When TiNi₂ZnSb₂ (space group R3m) is calculated with DFT-r2SCAN, the calculated E_gap is 0.00 eV. When LuAlSe₃ (space group Pnma) is calculated with DFT-HSE06, the calculated smallest valence-to-conduction band separation at the same k-point is 2.99 eV. When URuGe (space group Pnma) is calculated with DFT-r2SCAN, the E_form is -0.54 eV atom⁻¹. When NiAs-type barium monoxide (compare: structure) is calculated with BEEF-vdW, the BEEF-vdW formation energy is -2.598 eV atom⁻¹, the formation energy uncertainty from the BEEF-vdW ensemble is 0.322 eV atom⁻¹, the uncertainty in the energy above the trial's reported lower-energy polymorph is 13 meV atom⁻¹ and the fraction of the ensemble placing it below the lower-energy structure in its trial report is 1 %. Experiment gives BaO (Fm-3m) a formation enthalpy of -133.5 kcal/mol, or -2.895 eV/atom (298 K).